Calculated properties

Formula & Space group & System & Method & Remark & Formation energy E_f [eV] \\
\hline
TlAuP2 & R3m & neutral P-on-Tl antisite, 28-atom cell, from the pure elements & r²SCAN+rVV10 & doubtful: it includes the strain energy of another functional's geometry & -1.77 \\